* tetragonal Fe3Pt2Ni5 (P4/mmm): MN15-L net magnetization 1.34 μ_B/atom
* tetragonal Fe3Ir (P4/mmm), biaxially strained by +3.6% in the (001) plane: r2SCAN net magnetization 2.46 μ_B/atom
* tetragonal Y4Rh2Co2BC (I4/mmm), -1.5% strain applied along the [001] axis: PBEsol net magnetization 0.02 μ_B/atom
* B2 NiMn: LDA net magnetization 2.08 μ_B/atom
* Mn2MoN (R3m): PBEsol net magnetization 0.33 μ_B/atom
* rock-salt NpTe: LDA net magnetization 2.19 μ_B/atom
* tetragonal Pd9Ni2Au (P4/mmm): r2SCAN net magnetization 0.39 μ_B/atom
* rhombohedral VSe2 (R3m), at a pressure of 0.5 GPa: MS-B86bl net magnetization 0.33 μ_B/atom
* Ti3Co13 (P-6m2), at 16 GPa: PBEsol net magnetization 0.78 μ_B/atom
* tetragonal FeAl2B2 (P4/mbm): r2SCAN net magnetization 0.07 μ_B/atom
* tetragonal Co5Ni4 (I4/mmm), +1.5% [001]/[110] shear strain: r2SCAN net magnetization 1.29 μ_B/atom
* monoclinic HfV2Se6 (C2/m), in the unit cell of HfPt2Se6: rev-vdW-DF2 net magnetization 0.25 μ_B/atom
* TiAg3 (I4/mmm): TM net magnetization 0.18 μ_B/atom
* tetragonal Sc2CrNi9 (P4/mmm): PBEsol net magnetization 0.06 μ_B/atom
* cubic MoRu (Pm-3m): mBEEF net magnetization 0.54 μ_B/atom
* monoclinic Co2Pd4Ni3 (C2/m): r2SCAN net magnetization 0.87 μ_B/atom
* CaCo5 (P6/mmm): PBEsol net magnetization 1.29 μ_B/atom
* hexagonal VTe2 (P63mc): LDA net magnetization 0.34 μ_B/atom
* tetragonal NpRh2Ge2 (I4/mmm), biaxially strained by +1.5% in the (110) plane, cell otherwise fixed: AM05 net magnetization 0.83 μ_B/atom
* UPO (P4/nmm): PBEsol+U net magnetization 0.73 μ_B/atom
* Cr2NiAu (P4/mmm): WC net magnetization 0.00 μ_B/atom
* Fe4STe3 (P4mm): rev-vdW-DF2 net magnetization 0.54 μ_B/atom
* rhombohedral Tl4MnSnF12 (R-3m): PBEsol+U net magnetization 0.17 μ_B/atom
* rhombohedral IrCo4Ni2 (R3m): BEEF-vdW net magnetization 1.19 μ_B/atom